Computed values

- CsSnIBr2 (P4/mbm, No. 127): r²SCAN density 4.32 g/cm³, energy above competing phases 2 meV/atom, cohesive energy 2.83 eV/atom
- LiCaCu4 (P-6m2, No. 187): GGA-PBE spin polarisation of the current, negative for the minority spin 0.0 %
- NbVO5 (P4, No. 75): r²SCAN energy of formation -2.7 eV per atom
- PrH3 (I4/mmm): r²SCAN (remark: 4f levels left out) theoretical band gap 0.3 eV
- La2Sb3Te (P4mm): r²SCAN volume 31 Å³ per atom
- SrCaNH (F-43m, No. 216): r²SCAN net moment 0.0 μB per atom
- LiOs2Be7Si2 (P3m1, No. 156): linear response in r²SCAN electron-phonon coupling λ in r2SCAN 0.56
- NaPdH2 (P4/mmm): r²SCAN resistivity at 300 K of a square wire 8 nm wide in r2SCAN 7.8 μΩ cm
- Pt3Te2 (R-3m, No. 166): vdW-DF-cx theoretical band gap 0.0 eV
- PbI4 (R-3m, No. 166): rev-vdW-DF2 volume 48 Å³ per atom
- Pb(BH4)2 (Pa-3, No. 205): r²SCAN density 3.85 g/cm³, energy above competing phases 70 meV/atom, cohesive energy 3.09 eV/atom
- HgIn2Te4 (I-42m, No. 121): the Wannier-Mott model (on r²SCAN's masses and permittivity) radius of the exciton by the Wannier-Mott model 77.1 Å, binding energy of the exciton by the Wannier-Mott model 0.010 eV
- ThSiS (I4/mmm, No. 139): r²SCAN width of the hyperbolic range of photon energy 0.81 eV, chroma C* 0.00, lightness L* 68, redness a* 0.00, yellowness b* 0.00, least plasma energy over polarisations 1.01 eV
- MgPtF6 (R-3): r²SCAN Fröhlich coupling α of the electrons 5.57, Fröhlich coupling α of the holes 5.55, mean energy of the longitudinal polar phonons 64 meV, electronic permittivity behind the polarons 2.56, static permittivity behind the polarons 4.5
- HfGeTe2Se (P21/m): r²SCAN+rVV10 volume 29 Å³ per atom
- Zn3Al2Sb2Te3 (P1): HSE theoretical band gap 2.1 eV
- RbAuCrO4 (Cmcm, No. 63): the Bethe-Salpeter equation (on r²SCAN's bands) binding energy of the lowest singlet exciton by the Bethe-Salpeter equation 0.691 eV, separation of the lowest singlet from the first that isn't dark 294 meV, height of the lowest singlet exciton above the lowest triplet 151.8 meV
- TiMoGe (P4/nmm): r²SCAN energy of formation -0.4 eV per atom
- KLi5Sb2 (R-3m, No. 166): r²SCAN volume 22 Å³ per atom
- MgInGaTe4 (I-4, No. 82), start: r²SCAN: derived from G0W0@r²SCAN theoretical mismatch between the G0W0 gap and 1.7 eV 0.11 eV
- KSbTe2 (R-3m, No. 166): r²SCAN, of the electrons alone, at long wavelengths birefringence 1.416, refractive index 3.440
- Pt3In2Ga (P6/mmm, No. 191): r²SCAN+rVV10 volume 20 Å³ per atom
- Co8Al3B6 (Cmmm, No. 65): r²SCAN density 6.75 g/cm³, energy above competing phases 35 meV/atom, cohesive energy 5.37 eV/atom, states at Fermi level 0.31 per eV per atom
- Pb2V2O7 (C2/c, No. 15): r²SCAN+rVV10 theoretical band gap 3.0 eV